{"formula": "4H-silicon carbide", "sg": "P6_3mc, No. 186", "case": "complex of interstitial N and a P-on-C substitution, most stable geometry for each charge state", "xc": "DFT-HSE06", "remark": "not checked against measurements", "change in formation energy at a hydrostatic volume change of -1.5% (charge 0) [meV]": 470, "change in formation energy at a hydrostatic volume change of +1.5% (charge 0) [meV]": -458, "change in formation energy at -2% biaxial strain in the (001) plane (charge 0) [meV]": 1312, "change in formation energy at +2% biaxial strain in the (001) plane (charge 0) [meV]": -1378, "change in formation energy at -1% strain under uniaxial stress along [100] in the most favourable orientation (charge 0) [meV]": 132, "change in formation energy at +1% strain under uniaxial stress along [100] in the most favourable orientation (charge 0) [meV]": -351}
{"formula": "diamond cubic silicon", "sg": "Fd-3m, No. 227", "case": "complex of substitutional Ga and substitutional B, most stable geometry for each charge state", "xc": "DFT-HSE06", "remark": "the pair may not be bound", "change in formation energy at a hydrostatic volume change of -1.5% (charge -2, Fermi level at the valence band top) [meV]": -136, "change in formation energy at a hydrostatic volume change of +1.5% (charge -2, Fermi level at the valence band top) [meV]": 127, "change in formation energy at -2% biaxial strain in the (001) plane in the most favourable orientation (charge -2, Fermi level at the valence band top) [meV]": -424, "change in formation energy at +2% biaxial strain in the (001) plane in the most favourable orientation (charge -2, Fermi level at the valence band top) [meV]": -131, "change in formation energy at -1% strain under uniaxial stress along [110] in the most favourable orientation (charge -2, Fermi level at the valence band top) [meV]": -203, "change in formation energy at +1% strain under uniaxial stress along [110] in the most favourable orientation (charge -2, Fermi level at the valence band top) [meV]": -32}
{"formula": "monoclinic hafnium oxide", "sg": "P2_1/c, No. 14", "case": "La-on-Hf substitution, most stable geometry for each charge state", "xc": "DFT-HSE06", "remark": "not checked against measurements", "change in formation energy at a hydrostatic volume change of -1.5% (charge -1, Fermi level at the valence band top) [meV]": 275, "change in formation energy at a hydrostatic volume change of +1.5% (charge -1, Fermi level at the valence band top) [meV]": -283, "change in formation energy at -2% biaxial strain in the (001) plane (charge -1, Fermi level at the valence band top) [meV]": 566, "change in formation energy at +2% biaxial strain in the (001) plane (charge -1, Fermi level at the valence band top) [meV]": -544, "change in formation energy at -1% strain under uniaxial stress along [100] (charge -1, Fermi level at the valence band top) [meV]": 116, "change in formation energy at +1% strain under uniaxial stress along [100] (charge -1, Fermi level at the valence band top) [meV]": -124}
{"formula": "CaF2-type cobalt disilicide", "case": "Sb-on-Si substitution", "xc": "DFT-PBEsol", "remark": "not checked against measurements", "change in formation energy at a hydrostatic volume change of -1.5% [meV]": 180, "change in formation energy at a hydrostatic volume change of +1.5% [meV]": -174, "change in formation energy at -2% biaxial strain in the (001) plane [meV]": 212, "change in formation energy at +2% biaxial strain in the (001) plane [meV]": -160, "change in formation energy at -1% strain under uniaxial stress along [100] [meV]": 31, "change in formation energy at +1% strain under uniaxial stress along [100] [meV]": -26}
{"formula": "fcc copper", "case": "substitutional Re", "xc": "DFT-PBEsol", "remark": "this method missed its lab check", "change in formation energy at a hydrostatic volume change of -1.5% [meV]": 73, "change in formation energy at a hydrostatic volume change of +1.5% [meV]": -66, "change in formation energy at -2% biaxial strain in the (111) plane [meV]": 121, "change in formation energy at +2% biaxial strain in the (111) plane [meV]": -112, "change in formation energy at -1% strain under uniaxial stress along [100] [meV]": 4, "change in formation energy at +1% strain under uniaxial stress along [100] [meV]": -11}
{"formula": "alpha-quartz silica", "case": "Pd-on-Si substitution, most stable geometry for each charge state", "xc": "DFT-HSE06", "remark": "the supercell may bias an open shell's anisotropy; not checked against measurements", "change in formation energy at a hydrostatic volume change of -1.5% (charge -1, Fermi level at the valence band top) [meV]": 62, "change in formation energy at a hydrostatic volume change of +1.5% (charge -1, Fermi level at the valence band top) [meV]": -66, "change in formation energy at -2% biaxial strain in the (001) plane (charge -1, Fermi level at the valence band top) [meV]": 157, "change in formation energy at +2% biaxial strain in the (001) plane (charge -1, Fermi level at the valence band top) [meV]": -124, "change in formation energy at -1% strain under uniaxial stress along [100] in the most favourable orientation (charge -1, Fermi level at the valence band top) [meV]": 17, "change in formation energy at +1% strain under uniaxial stress along [100] in the most favourable orientation (charge -1, Fermi level at the valence band top) [meV]": -63}
{"formula": "θ-Al2O3", "sg": "C2/m", "case": "vacancy of Al next to a vacancy of O, in its lowest form at each charge", "xc": "DFT-HSE06", "remark": "not checked against measurements", "change in formation energy at a hydrostatic volume change of -1.5% (charge -1, Fermi level at the valence band top) [meV]": -56, "change in formation energy at a hydrostatic volume change of +1.5% (charge -1, Fermi level at the valence band top) [meV]": 36, "change in formation energy at -2% biaxial strain in the (001) plane (charge -1, Fermi level at the valence band top) [meV]": -445, "change in formation energy at +2% biaxial strain in the (001) plane (charge -1, Fermi level at the valence band top) [meV]": 303, "change in formation energy at -1% strain under uniaxial stress along [100] (charge -1, Fermi level at the valence band top) [meV]": 13, "change in formation energy at +1% strain under uniaxial stress along [100] (charge -1, Fermi level at the valence band top) [meV]": -19}
{"formula": "β-gallium oxide", "sg": "C2/m, No. 12", "case": "Mo-on-Ga substitution, most stable geometry for each charge state", "xc": "DFT-HSE06", "remark": "not checked against measurements", "change in formation energy at a hydrostatic volume change of -1.5% (charge +3, Fermi level at the valence band top) [meV]": 140, "change in formation energy at a hydrostatic volume change of +1.5% (charge +3, Fermi level at the valence band top) [meV]": -148, "change in formation energy at -2% biaxial strain in the (001) plane (charge +3, Fermi level at the valence band top) [meV]": 243, "change in formation energy at +2% biaxial strain in the (001) plane (charge +3, Fermi level at the valence band top) [meV]": -21, "change in formation energy at -1% strain under uniaxial stress along [100] (charge +3, Fermi level at the valence band top) [meV]": -6, "change in formation energy at +1% strain under uniaxial stress along [100] (charge +3, Fermi level at the valence band top) [meV]": -16}
{"formula": "wurtzite gallium nitride", "sg": "P6_3mc, No. 186", "case": "complex of a native N interstitial and a B-on-Ga substitution, most stable geometry for each charge state", "xc": "DFT-HSE06", "remark": "not checked against measurements", "change in formation energy at a hydrostatic volume change of -1.5% (charge 0) [meV]": -33, "change in formation energy at a hydrostatic volume change of +1.5% (charge 0) [meV]": 30, "change in formation energy at -2% biaxial strain in the (001) plane (charge 0) [meV]": 69, "change in formation energy at +2% biaxial strain in the (001) plane (charge 0) [meV]": -112, "change in formation energy at -1% strain under uniaxial stress along [100] in the most favourable orientation (charge 0) [meV]": -94, "change in formation energy at +1% strain under uniaxial stress along [100] in the most favourable orientation (charge 0) [meV]": -72}
{"formula": "diamond-cubic Ge", "sg": "Fd-3m", "case": "Si on Ge's site, in its lowest form at each charge", "xc": "DFT-HSE06", "change in formation energy at a hydrostatic volume change of -1.5% (charge 0) [meV]": -24, "change in formation energy at a hydrostatic volume change of +1.5% (charge 0) [meV]": 23, "change in formation energy at -2% biaxial strain in the (001) plane (charge 0) [meV]": -41, "change in formation energy at +2% biaxial strain in the (001) plane (charge 0) [meV]": 40, "change in formation energy at -1% strain under uniaxial stress along [110] (charge 0) [meV]": -10, "change in formation energy at +1% strain under uniaxial stress along [110] (charge 0) [meV]": 10}
{"formula": "CuAu-I ordered In0.5Ga0.5As", "sg": "P-4m2, No. 115", "case": "indium–arsenic divacancy, ordered alloy, lowest-energy configuration for each charge state", "xc": "DFT-HSE06", "remark": "not checked against measurements", "change in formation energy at a hydrostatic volume change of -1.5% (charge +1, Fermi level at the valence band top) [meV]": -38, "change in formation energy at a hydrostatic volume change of +1.5% (charge +1, Fermi level at the valence band top) [meV]": 15, "change in formation energy at -2% biaxial strain in the (001) plane (charge +1, Fermi level at the valence band top) [meV]": -175, "change in formation energy at -1% strain under uniaxial stress along [100] of the tetragonal cell in the most favourable orientation (charge +1, Fermi level at the valence band top) [meV]": -1, "change in formation energy at +1% strain under uniaxial stress along [100] of the tetragonal cell in the most favourable orientation (charge +1, Fermi level at the valence band top) [meV]": 48}
{"formula": "C", "sg": "Fd-3m", "case": "Ir on C's site, in its lowest form at each charge", "xc": "DFT-HSE06", "change in formation energy at a hydrostatic volume change of -1.5% (charge -1, Fermi level at the valence band top) [meV]": 628, "change in formation energy at a hydrostatic volume change of +1.5% (charge -1, Fermi level at the valence band top) [meV]": -612, "change in formation energy at -2% biaxial strain in the (001) plane in the most favourable orientation (charge -1, Fermi level at the valence band top) [meV]": 1261, "change in formation energy at -1% strain under uniaxial stress along [110] in the most favourable orientation (charge -1, Fermi level at the valence band top) [meV]": 254, "change in formation energy at +1% strain under uniaxial stress along [110] in the most favourable orientation (charge -1, Fermi level at the valence band top) [meV]": -512}
{"formula": "L12 scandium trialuminide", "sg": "Pm-3m, No. 221", "case": "Y-on-Al substitution", "xc": "DFT-PBEsol", "remark": "not checked against measurements", "change in formation energy at a hydrostatic volume change of -1.5% [meV]": 166, "change in formation energy at a hydrostatic volume change of +1.5% [meV]": -163, "change in formation energy at -2% biaxial strain in the (001) plane in the most favourable orientation [meV]": 313, "change in formation energy at +2% biaxial strain in the (001) plane in the most favourable orientation [meV]": -380, "change in formation energy at -1% strain under uniaxial stress along [100] in the most favourable orientation [meV]": 60, "change in formation energy at +1% strain under uniaxial stress along [100] in the most favourable orientation [meV]": -77}
{"formula": "wurtzite zinc oxide", "sg": "P6_3mc, No. 186", "case": "complex of interstitial H and a vacant Zn site, most stable geometry for each charge state", "xc": "DFT-HSE06", "remark": "not checked against measurements", "change in formation energy at a hydrostatic volume change of -1.5% (charge +1, Fermi level at the valence band top) [meV]": 73, "change in formation energy at a hydrostatic volume change of +1.5% (charge +1, Fermi level at the valence band top) [meV]": -94, "change in formation energy at -2% biaxial strain in the (001) plane (charge +1, Fermi level at the valence band top) [meV]": 151, "change in formation energy at +2% biaxial strain in the (001) plane (charge +1, Fermi level at the valence band top) [meV]": -225, "change in formation energy at -1% strain under uniaxial stress along [100] in the most favourable orientation (charge +1, Fermi level at the valence band top) [meV]": 40, "change in formation energy at +1% strain under uniaxial stress along [100] in the most favourable orientation (charge +1, Fermi level at the valence band top) [meV]": -14}
{"formula": "ordered Hf0.5Zr0.5O2", "sg": "Pc, No. 7", "case": "Cu-on-Hf substitution, ordered alloy, lowest-energy configuration for each charge state", "xc": "DFT-HSE06", "remark": "the supercell may bias an open shell's anisotropy; not checked against measurements", "change in formation energy at a hydrostatic volume change of -1.5% (charge -2, Fermi level at the valence band top) [meV]": 28, "change in formation energy at a hydrostatic volume change of +1.5% (charge -2, Fermi level at the valence band top) [meV]": -30, "change in formation energy at -2% biaxial strain in the (001) plane (charge -2, Fermi level at the valence band top) [meV]": -111, "change in formation energy at +2% biaxial strain in the (001) plane (charge -2, Fermi level at the valence band top) [meV]": 20, "change in formation energy at -1% strain under uniaxial stress along [100] (charge -2, Fermi level at the valence band top) [meV]": -39, "change in formation energy at +1% strain under uniaxial stress along [100] (charge -2, Fermi level at the valence band top) [meV]": 30}
{"formula": "bixbyite indium oxide", "case": "complex of a N-on-O substitution and a N-on-O substitution, most stable geometry for each charge state", "xc": "DFT-HSE06", "remark": "the supercell may bias an open shell's anisotropy; not checked against measurements", "change in formation energy at a hydrostatic volume change of -1.5% (charge +1, Fermi level at the valence band top) [meV]": 63, "change in formation energy at -2% biaxial strain in the (001) plane in the most favourable orientation (charge +1, Fermi level at the valence band top) [meV]": -76, "change in formation energy at -1% strain under uniaxial stress along [110] in the most favourable orientation (charge +1, Fermi level at the valence band top) [meV]": -57, "change in formation energy at +1% strain under uniaxial stress along [110] in the most favourable orientation (charge +1, Fermi level at the valence band top) [meV]": -38}
{"formula": "anatase (titanium dioxide)", "case": "Ge-on-Ti substitution, most stable geometry for each charge state", "xc": "DFT-HSE06", "remark": "not checked against measurements", "change in formation energy at a hydrostatic volume change of -1.5% (charge 0) [meV]": -44, "change in formation energy at a hydrostatic volume change of +1.5% (charge 0) [meV]": 41, "change in formation energy at -2% biaxial strain in the (001) plane (charge 0) [meV]": -81, "change in formation energy at +2% biaxial strain in the (001) plane (charge 0) [meV]": 63, "change in formation energy at -1% strain under uniaxial stress along [100] in the most favourable orientation (charge 0) [meV]": -15, "change in formation energy at +1% strain under uniaxial stress along [100] in the most favourable orientation (charge 0) [meV]": 14}
{"formula": "Al", "sg": "Fm-3m", "case": "Mg on Al's site", "xc": "DFT-PBEsol", "remark": "this method missed its lab check", "change in formation energy at a hydrostatic volume change of -1.5% [meV]": 38, "change in formation energy at a hydrostatic volume change of +1.5% [meV]": -38, "change in formation energy at -2% biaxial strain in the (111) plane [meV]": 70, "change in formation energy at +2% biaxial strain in the (111) plane [meV]": -45, "change in formation energy at -1% strain under uniaxial stress along [100] [meV]": 10, "change in formation energy at +1% strain under uniaxial stress along [100] [meV]": -5}
{"formula": "β-silicon nitride", "case": "Bi-on-Si substitution, most stable geometry for each charge state", "xc": "DFT-HSE06", "remark": "not checked against measurements", "change in formation energy at a hydrostatic volume change of -1.5% (charge +1, Fermi level at the valence band top) [meV]": 322, "change in formation energy at a hydrostatic volume change of +1.5% (charge +1, Fermi level at the valence band top) [meV]": -315, "change in formation energy at -2% biaxial strain in the (001) plane (charge +1, Fermi level at the valence band top) [meV]": 647, "change in formation energy at +2% biaxial strain in the (001) plane (charge +1, Fermi level at the valence band top) [meV]": -647, "change in formation energy at -1% strain under uniaxial stress along [100] in the most favourable orientation (charge +1, Fermi level at the valence band top) [meV]": 80, "change in formation energy at +1% strain under uniaxial stress along [100] in the most favourable orientation (charge +1, Fermi level at the valence band top) [meV]": -111}
{"formula": "zinc-blende indium phosphide", "case": "Cu-on-In substitution, most stable geometry for each charge state", "xc": "DFT-HSE06", "change in formation energy at a hydrostatic volume change of -1.5% (charge 0) [meV]": -110, "change in formation energy at a hydrostatic volume change of +1.5% (charge 0) [meV]": 102, "change in formation energy at -2% biaxial strain in the (001) plane in the most favourable orientation (charge 0) [meV]": -276, "change in formation energy at +2% biaxial strain in the (001) plane in the most favourable orientation (charge 0) [meV]": 59, "change in formation energy at -1% strain under uniaxial stress along [110] in the most favourable orientation (charge 0) [meV]": -61, "change in formation energy at +1% strain under uniaxial stress along [110] in the most favourable orientation (charge 0) [meV]": -11}
{"formula": "MgO", "sg": "Fm-3m", "case": "F on O's site next to interstitial H, in its lowest form at each charge", "xc": "DFT-HSE06", "remark": "the pair may not be bound; not checked against measurements", "change in formation energy at a hydrostatic volume change of -1.5% (charge +2, Fermi level at the valence band top) [meV]": 129, "change in formation energy at a hydrostatic volume change of +1.5% (charge +2, Fermi level at the valence band top) [meV]": -128, "change in formation energy at -2% biaxial strain in the (001) plane in the most favourable orientation (charge +2, Fermi level at the valence band top) [meV]": 315, "change in formation energy at +2% biaxial strain in the (001) plane in the most favourable orientation (charge +2, Fermi level at the valence band top) [meV]": -208, "change in formation energy at -1% strain under uniaxial stress along [110] in the most favourable orientation (charge +2, Fermi level at the valence band top) [meV]": 101, "change in formation energy at +1% strain under uniaxial stress along [110] in the most favourable orientation (charge +2, Fermi level at the valence band top) [meV]": 9}
{"formula": "MnP-type NiSi", "sg": "Pnma", "case": "C on Si's site", "xc": "DFT-PBEsol", "remark": "not checked against measurements", "change in formation energy at a hydrostatic volume change of -1.5% [meV]": -98, "change in formation energy at a hydrostatic volume change of +1.5% [meV]": 86, "change in formation energy at -2% biaxial strain in the (001) plane [meV]": -276, "change in formation energy at +2% biaxial strain in the (001) plane [meV]": 161, "change in formation energy at -1% strain under uniaxial stress along [100] [meV]": -2, "change in formation energy at +1% strain under uniaxial stress along [100] [meV]": 0}
{"formula": "wurtzite aluminum nitride", "sg": "P6_3mc, No. 186", "case": "complex of an O-on-N substitution and a Ge-on-Al substitution, most stable geometry for each charge state", "xc": "DFT-HSE06", "remark": "not checked against measurements", "change in formation energy at a hydrostatic volume change of -1.5% (charge -2, Fermi level at the valence band top) [meV]": 262, "change in formation energy at a hydrostatic volume change of +1.5% (charge -2, Fermi level at the valence band top) [meV]": -264, "change in formation energy at -2% biaxial strain in the (001) plane (charge -2, Fermi level at the valence band top) [meV]": 625, "change in formation energy at +2% biaxial strain in the (001) plane (charge -2, Fermi level at the valence band top) [meV]": -786, "change in formation energy at -1% strain under uniaxial stress along [100] in the most favourable orientation (charge -2, Fermi level at the valence band top) [meV]": 88, "change in formation energy at +1% strain under uniaxial stress along [100] in the most favourable orientation (charge -2, Fermi level at the valence band top) [meV]": -161}
{"formula": "zinc-blende Si0.5Ge0.5", "case": "Hg-on-Si substitution, ordered alloy, lowest-energy configuration for each charge state", "xc": "DFT-HSE06", "remark": "not checked against measurements", "change in formation energy at a hydrostatic volume change of -1.5% (charge -1, Fermi level at the valence band top) [meV]": 89, "change in formation energy at a hydrostatic volume change of +1.5% (charge -1, Fermi level at the valence band top) [meV]": -89, "change in formation energy at -2% biaxial strain in the (001) plane in the most favourable orientation (charge -1, Fermi level at the valence band top) [meV]": -26, "change in formation energy at +2% biaxial strain in the (001) plane in the most favourable orientation (charge -1, Fermi level at the valence band top) [meV]": -424, "change in formation energy at -1% strain under uniaxial stress along [110] in the most favourable orientation (charge -1, Fermi level at the valence band top) [meV]": -85, "change in formation energy at +1% strain under uniaxial stress along [110] in the most favourable orientation (charge -1, Fermi level at the valence band top) [meV]": -106}